- zinc-blende GaAs (space group F-43m), B on Ga's site next to Sn on Ga's site, charge +1, atom: Sn with 4 As at 2.59 to 2.63 Å, part of the defect: PBEsol ΔSCF on r2SCAN geometries (remark: such values missed their lab check, which had only other elements; one k-point can split like atoms by about 0.3 eV) Sn 3d core-level binding energy shift relative to substitutional Sn on the Ga site in charge state +1 -0.01 eV